DFT results

r2SCAN run on cobalt chromium germanide Co2CrGe (space group Fm-3m), (110) surface plane finished: work function Φ = 4.58 eV
r2SCAN+rVV10 run on cesium zinc oxide Cs2ZnO2 (space group I4/mmm) finished: net spin moment = 0.00 μB/atom
r2SCAN+rVV10 run on CsNaZnGeP4 (space group I-4) finished: ΔE_f = -0.37 eV atom⁻¹
r2SCAN run on nickel thallium aluminum telluride Ni18TlAl12Te2 (space group P4/mmm) finished: net spin moment = 0.00 μB/atom